Simulation summary

compound; symmetry; case; functional; result
AgCu15Al4; P4/mmm; -; MS-B86bl; density of states within about 0.4 eV of the Fermi energy 0.308 states/eV per atom
Cs2F6Fe; P-3m1; (11-20) face, d_slab = 12.2 Å; GGA-PBEsol; net magnetization 0.44 μB per atom